First-principles data

Q: What does SCAN+rVV10 give for Co2Ag3Ru3 in Amm2?
A: The electronic density of states near the Fermi level (within about 0.2 eV) is 0.906 states/eV per atom, the spin polarization near the Fermi level is 5.47 % and the maximum local spin moment is 1.762 Bohr magnetons.